Simulation summary

Calculations on the aqueous cleavage of the Si-O bond of SiF3-OB(OH)3⁻ (a cluster model of borosilicate glass) by water (3 further explicit waters, in pure water, associative path) with r2SCAN-D4/SMD//B3LYP-D4 (remark: this method missed its lab check) yield a Gibbs energy of the product complex relative to the separated reactants (25 °C) of -7.8 kJ/mol.
Calculations on the aqueous cleavage of the Si-N bond of Si(NH2)3-NH2 (a cluster model of silicon nitride) by HF2⁻ with NH4⁺ (3 further explicit waters, etchant at 1 mol/L, its parts already together, associative path) with r2SCAN-D4/SMD//B3LYP-D4 (remark: this method missed its lab check) yield a Gibbs energy of the product complex relative to the separated reactants (25 °C) of -94.7 kJ/mol.
Calculations on aqueous Ga-P scission with HF as the etching species (Ga(OH)₂(H₂O)-PH₂ cluster for GaP) (no further explicit waters, etchant at 1 mol/L, a path on which the metal first binds the new group) with ωB97M-V/SMD//B3LYP-D4 (remark: this method missed its lab check; includes the metal's uptake of water; the metal may hold too few waters) yield a Gibbs energy of the product complex relative to the separated reactants (25 °C) of -37.8 kJ/mol.
Calculations on the aqueous-phase reaction of H2O with Si(SiH₃)₂(OH)-SiH₃ (Si cluster model) that breaks the Si-Si bond (extra explicit H2O: 4, medium: pure water, mechanism: associative) with LC-ωPBE-D3(BJ)/SMD//B3LYP-D4 (remark: this method missed its lab check) yield a Gibbs energy of the product complex relative to the separated reactants (25 °C) of -60.9 kJ/mol.
With PBE0-D3(BJ)/SMD//B3LYP-D4, we obtain for the aqueous cleavage of the Si-Si bond of Si(SiH3)(CH3)(OH)-SiH3 (a cluster model of silicon with carbon) by OH⁻ (with 3 extra explicit water molecules and 1 M etchant, via an associative route) (remark: this method missed its lab check) a Gibbs energy of the product complex relative to the separated reactants (25 °C) of -81.2 kJ/mol.
Calculations on the aqueous cleavage of the Ge-Si bond of Ge(SiH3)2F-SiH3 (a cluster model of SiGe) by OH⁻ (3 further explicit waters, etchant at 1 mol/L, associative path) with ωB97M-V/C-PCM//B3LYP-D4 (remark: this method missed its lab check) yield a Gibbs energy of the product complex relative to the separated reactants (25 °C) of -27.7 kJ/mol.
With LC-ωPBE-D3(BJ)/SMD//B3LYP-D4, we obtain for Si–Cl bond cleavage in SiCl₃-Cl by H2O in aqueous solution (extra explicit H2O: 3, medium: pure water, mechanism: associative) (remark: this method missed its lab check) a Gibbs energy of the product complex relative to the separated reactants (25 °C) of -30.9 kJ/mol.
With ωB97M-V/SMD//B3LYP-D4, we obtain for the aqueous cleavage of the Ge-O bond of Ge(OH)3-OGeH3 (a cluster model of GeO2) by HF with H3O⁺ (3 further explicit waters, etchant at 1 mol/L, its parts already together, associative path) (remark: this method missed its lab check) a Gibbs energy of the product complex relative to the separated reactants (25 °C) of 10.8 kJ/mol.
With r2SCAN-D4/SMD//B3LYP-D4, we obtain for Ta–O bond cleavage in TaO(OH)₂-OTaO(OH)₂ (a cluster model of Ta₂O₅) by HF together with H₃O⁺ in aqueous solution (reactants plus 3 explicit H2O, preformed etchant complex conc. 1 M, incoming group attaches to the metal first) (remark: this method missed its lab check; includes the metal's uptake of water; the metal may hold too few waters; forms with a further bridge, which can be much lower, were left out) a Gibbs energy of the product complex relative to the separated reactants (25 °C) of -88.9 kJ/mol.
Calculations on the aqueous cleavage of the Hf-O bond of Hf(OH)3-OZr(OH)3 (a cluster model of doped or mixed HfO2) by HF with H3O⁺ (reactants plus 3 explicit H2O, preformed etchant complex conc. 1 M, incoming group attaches to the metal first) with ωB97M-V/SMD//B3LYP-D4 (remark: this method missed its lab check; includes the metal's uptake of water; the metal may hold too few waters; forms with a further bridge, which can be much lower, were left out) yield a Gibbs energy of the product complex relative to the separated reactants (25 °C) of -179.4 kJ/mol.
Calculations on HF₂⁻-mediated Ge–Si bond scission in the SiGe model cluster Ge(SiH₃)(OH)₂-SiH₃ in water (with 3 extra explicit water molecules and 1 M etchant, via an associative route) with ωB97M-V/SMD//B3LYP-D4 (remark: this method missed its lab check) yield a Gibbs energy of the product complex relative to the separated reactants (25 °C) of -30.6 kJ/mol.
Calculations on the aqueous cleavage of the Ge-Ge bond of Ge(GeH3)(SiH3)(OH)-GeH3 (a cluster model of SiGe) by OH⁻ (3 further explicit waters, etchant at 1 mol/L, associative path) with r2SCAN-D4/SMD//B3LYP-D4 (remark: this method missed its lab check) yield a Gibbs energy of the product complex relative to the separated reactants (25 °C) of 16.3 kJ/mol.
With LC-ωPBE-D3(BJ)/SMD//B3LYP-D4, we obtain for the aqueous-phase hydrolysis of the Si-O linkage by water in the Si(OSiH₃)₂(OH)-OSiH₃ cluster representing SiO₂ (extra explicit H2O: 3, medium: pure water, mechanism: associative) (remark: this method missed its lab check) a Gibbs energy of the product complex relative to the separated reactants (25 °C) of 26.4 kJ/mol.
Calculations on the H₃O⁺-promoted hydrolysis of the Si–N bond of the Si3N4 model cluster Si(NHSiH₃)₂(NH₂)-NHSiH₃ in water (with 3 extra explicit water molecules and 1 M etchant, via an associative route) with PBE0-D3(BJ)/SMD//B3LYP-D4 (remark: this method missed its lab check) yield a Gibbs energy of the product complex relative to the separated reactants (25 °C) of -55.1 kJ/mol.
Calculations on the splitting of SiF₃-OSiH₃ (model cluster for SiO₂) at its Si–O bond by the HF₂⁻ anion together with the NH₄⁺ cation in aqueous medium (associative mechanism, 3 additional explicit waters, preformed etchant complex at 1 mol/L) with PBE0-D3(BJ)/SMD//B3LYP-D4 (remark: this method missed its lab check) yield a Gibbs energy of the product complex relative to the separated reactants (25 °C) of -24.8 kJ/mol.
Calculations on attack by H₂O₂, with retention of its O–O bond, that ruptures the Ge–O bond of a GeCl(OH)₂-OGeH₃ cluster representing GeO₂ in aqueous medium (with 3 extra explicit water molecules and 1 M etchant, via an associative route) with ωB97M-V/SMD//B3LYP-D4 (remark: this method missed its lab check) yield a Gibbs energy of the product complex relative to the separated reactants (25 °C) of 42.2 kJ/mol.
Calculations on the aqueous cleavage of the Ti-N bond of Ti(OH)3-NH2 (a cluster model of the oxidised surface of a nitride of Ti) by HF2⁻ (3 further explicit waters, etchant at 1 mol/L, a path on which the metal first binds the new group) with LC-ωPBE-D3(BJ)/SMD//B3LYP-D4 (remark: this method missed its lab check; includes the metal's uptake of water; the metal may hold too few waters) yield a Gibbs energy of the product complex relative to the separated reactants (25 °C) of -43.4 kJ/mol.
With r2SCAN-D4/SMD//B3LYP-D4, we obtain for the aqueous reaction Si(NH₂)₃-NHSiH₃ + HF + CH3COOH (Si–N cleavage, silicon nitride cluster model) (associative mechanism, 3 additional explicit waters, preformed etchant complex at 1 mol/L) (remark: this method missed its lab check) a Gibbs energy of the product complex relative to the separated reactants (25 °C) of -103.4 kJ/mol.
Calculations on the breaking of the silicon-silicon bond in Si(SiH₃)₂(OH)-SiH₃ (a molecular model of silicon) by the OH⁻ ion in water (1 further explicit water, etchant at 1 mol/L, associative path) with ωB97M-V/SMD//B3LYP-D4 (remark: this method missed its lab check; with so few waters the separated reactants lie too high, so the etchant seems too reactive) yield a Gibbs energy of the product complex relative to the separated reactants (25 °C) of -111.4 kJ/mol.
Calculations on Si(NH₂)₃–CH₂SiH₃ + H₃O⁺(aq) (Si–C acid hydrolysis, SiCN cluster model) (with 3 extra explicit water molecules and 1 M etchant, via an associative route) with r2SCAN-D4/SMD//B3LYP-D4 (remark: this method missed its lab check) yield a Gibbs energy of the product complex relative to the separated reactants (25 °C) of -172.0 kJ/mol.
Calculations on the wet-etch step in which aqueous F⁻ breaks the Hf-O bond of the HfO₂ cluster model Hf(OH)₃-OHf(OH)₃ (no further explicit waters, etchant at 1 mol/L, a path on which the metal first binds the new group) with LC-ωPBE-D3(BJ)/SMD//B3LYP-D4 (remark: this method missed its lab check; includes the metal's uptake of water; the metal may hold too few waters; with so few waters the separated reactants lie too high, so the etchant seems too reactive; forms with a further bridge, which can be much lower, were left out) yield a Gibbs energy of the product complex relative to the separated reactants (25 °C) of 4.5 kJ/mol.
With r2SCAN-D4/SMD//B3LYP-D4, we obtain for Ti-N bond breaking by aqueous H₃PO₄ etchant on surface-oxidized Ti nitride (surface cluster model Ti(OH)₃-NH₂) (microsolvated by 3 extra waters, 1 mol/L etchant, metal binds the entering ligand first) (remark: this method missed its lab check; includes the metal's uptake of water; the metal may hold too few waters) a Gibbs energy of the product complex relative to the separated reactants (25 °C) of -64.3 kJ/mol.
With ωB97M-V/SMD//B3LYP-D4, we obtain for the aqueous cleavage of the Si-P bond of SiH2(OH)-PH2 (a cluster model of phosphorus-doped silicon) by F⁻ (with 3 extra explicit water molecules and 1 M etchant, via an associative route) (remark: this method missed its lab check) a Gibbs energy of the product complex relative to the separated reactants (25 °C) of -41.9 kJ/mol.
Calculations on aqueous Ga-Sb scission with H₃PO₄ as the etching species (Ga(OH)₂(H₂O)-SbH₂ cluster for GaSb) (microsolvated by 3 extra waters, 1 mol/L etchant, metal binds the entering ligand first) with ωB97M-V/SMD//B3LYP-D4 (remark: this method missed its lab check; includes the metal's uptake of water; the metal may hold too few waters) yield a Gibbs energy of the product complex relative to the separated reactants (25 °C) of -15.1 kJ/mol.
Calculations on the aqueous cleavage of the Si-O bond of Si(OSi(OH)3)(OH)2-OSi(OH)3 (a cluster model of SiO2) by HF (with 3 extra explicit water molecules and 1 M etchant, via an associative route) with ωB97M-V/C-PCM//B3LYP-D4 (remark: this method missed its lab check) yield a Gibbs energy of the product complex relative to the separated reactants (25 °C) of -0.5 kJ/mol.